## wurtzite GaN with In on 33.3% of the cation sites, (0001) film at -1% biaxial strain, one quasi-random Ga32In16N48 cell, uniform polarization reversal through the layered hexagonal structure
r2SCAN+rVV10 results
remark: this method missed its lab check; real films switch at far lower fields
intrinsic coercive field from the path's steepest slope (forward): 45.1 MV/cm
intrinsic coercive field from the path's steepest slope (backward): 45.3 MV/cm

## polar orthorhombic (Pca21) Hf0.5Zr0.5O2 with Te on 3.12% of the cation sites, stress-free, one quasi-random Zr16Hf15TeO64 cell, uniform polarization reversal with the polar and spacer layers swapping roles
LDA results
remark: the same calculation in r2SCAN+rVV10 missed its lab check; another path to the same state is lower; real films switch at far lower fields
intrinsic coercive field from the path's steepest slope (forward): 20.5 MV/cm
intrinsic coercive field from the path's steepest slope (backward): 20.8 MV/cm